{"compound": "Co1 Mo2 Pt1", "space_group": "Pmm2", "method": "DFT-LDA", "remark": "doubtful: it includes the strain energy of another functional's geometry", "formation enthalpy [eV atom⁻¹]": -0.16}
{"compound": "InAlGa2P4", "space_group": "Amm2", "system": "on the lattice of InAlGa2As4", "method": "r²SCAN", "remark": "without LO-TO splitting", "ω_max(Γ) [1/cm]": 357}
{"compound": "Ba2 Mn2 O8 Sr1", "space_group": "R-3m", "system": "(0001) in-plane biaxial strain of +0.75%", "method": "MACE-MPA-0 (machine-learned potential)", "ΔE vs. the undeformed cell [meV/atom]": 0.612, "average in-plane stress (tensile positive) [GPa]": 0.826}
{"compound": "As1 Bi3 In4", "space_group": "P-43m", "method": "HSE", "theoretical energy band gap [eV]": 0.00}